Formula, Space group, System, Theory, Remark, Result
Ir, "Fm-3m, #225", "free-standing (100) nanofilm (thickness 1.73 nm), thickness 9 ML, temperature 300 K, current direction [011]", PBEsol on rescaled r²SCAN geometries, not checked against measurements, ballistic conductance per unit width 36.0 G₀/nm; ballistic Landauer conductance per cross-sectional area G/A 1.61 ×10¹⁵ S/m²; per-area ballistic conductance ratio (G/A)/(G/A)_bulk 0.790; CRTA conductivity divided by the bulk value at identical τ 0.661
CoSi2, "Fm-3m, #225", "free-standing (110) nanofilm (thickness 0.75 nm), slab of 4 atomic layers, ordered O adlayer (5 atoms/nm²) on the top surface, 300 K, transport along [1-10]", PBEsol on rescaled r²SCAN geometries, not checked against measurements, width-normalised ballistic conductance for a chemical potential shift of -0.2 eV 6.84 G₀/nm; width-normalised ballistic conductance for a chemical potential shift of -0.1 eV 6.34 G₀/nm; width-normalised ballistic conductance for a chemical potential shift of +0.1 eV 6.36 G₀/nm; width-normalised ballistic conductance for a chemical potential shift of +0.2 eV 6.53 G₀/nm
NiAl, Pm-3m, "free-standing 1.07 nm thick (111) film, 13 atomic layers, both faces Al-terminated, with 7.1 N atoms/nm² adsorbed in an ordered layer on the top face, 300 K, current along [1-21]", PBEsol on rescaled r²SCAN geometries, not checked against measurements, ballistic conductance per unit width 9.12 G₀/nm; ballistic Landauer conductance per cross-sectional area G/A 0.658 ×10¹⁵ S/m²; per-area ballistic conductance ratio (G/A)/(G/A)_bulk 0.627; CRTA conductivity divided by the bulk value at identical τ 0.400; ballistic conductance relative to the clean film along the same crystal direction 0.964
Rh, "Fm-3m, #225", "free-standing (100) nanofilm (thickness 2.28 nm), thickness 12 ML, temperature 300 K, current direction [011]", r2SCAN, not checked against measurements, width-normalised ballistic conductance for a chemical potential shift of -0.2 eV 51.7 G₀/nm; width-normalised ballistic conductance for a chemical potential shift of -0.1 eV 52.8 G₀/nm; width-normalised ballistic conductance for a chemical potential shift of +0.1 eV 53.1 G₀/nm; width-normalised ballistic conductance for a chemical potential shift of +0.2 eV 53.7 G₀/nm
AlRu, "Pm-3m, #221", "free-standing (110) nanofilm (thickness 0.21 nm), thickness 1 ML, temperature 300 K, current direction [001]", PBEsol on rescaled r²SCAN geometries, not checked against measurements, width-normalised ballistic conductance for a chemical potential shift of -0.2 eV 5.03 G₀/nm; width-normalised ballistic conductance for a chemical potential shift of -0.1 eV 4.29 G₀/nm; width-normalised ballistic conductance for a chemical potential shift of +0.1 eV 3.73 G₀/nm; width-normalised ballistic conductance for a chemical potential shift of +0.2 eV 3.57 G₀/nm
MoSi2, "I4/mmm, #139", "free-standing (101) nanofilm (thickness 2.96 nm), 30-atomic-layer slab, both surfaces Si-terminated, unrelaxed spacing of 0.99 Å to the subsurface Mo layer, T = 300 K, transport along [010]", PBEsol on rescaled r²SCAN geometries, not checked against measurements, ballistic conductance per unit width 10.3 G₀/nm; ballistic Landauer conductance per cross-sectional area G/A 0.269 ×10¹⁵ S/m²; per-area ballistic conductance ratio (G/A)/(G/A)_bulk 2.29; CRTA conductivity divided by the bulk value at identical τ 1.58
W, "Im-3m, #229", "free-standing (100) nanofilm (thickness 3.01 nm), thickness 19 ML, temperature 300 K, current direction [001]", RPBE on rescaled r²SCAN geometries, not checked against measurements, ballistic conductance per unit width 27.3 G₀/nm; ballistic Landauer conductance per cross-sectional area G/A 0.696 ×10¹⁵ S/m²; per-area ballistic conductance ratio (G/A)/(G/A)_bulk 0.773; CRTA conductivity divided by the bulk value at identical τ 0.429
NbAs, "I41md, #109", "free-standing (100) nanofilm (thickness 0.52 nm), thickness 3 ML, temperature 300 K, current direction [010]", r2SCAN, "not checked against measurements; magnetic here, unlike the bulk, perhaps spuriously", ballistic conductance per unit width 2.44 G₀/nm; ballistic Landauer conductance per cross-sectional area G/A 0.363 ×10¹⁵ S/m²; per-area ballistic conductance ratio (G/A)/(G/A)_bulk 7.20; CRTA conductivity divided by the bulk value at identical τ 3.42; relative contribution of the majority spin channel to the total ballistic conductance 52 %